At the r2SCAN with HSE06 band edges level, the In vacancy in luzonite-type In₀.₂₅Ga₀.₇₅P (P4̄3m) (in the growth environment that most promotes this defect) (remark: further charges may be stable) shows a formation energy at the VBM for charge state -3 of 6.35 eV.
At the r2SCAN with HSE06 band edges level, S at the F position in F1 N1 Th1 (R3̄m) (in the growth environment that most promotes this defect) shows a formation energy at the VBM for charge state 0 of 3.17 eV and a formation energy at the VBM for charge state -1 of 3.21 eV.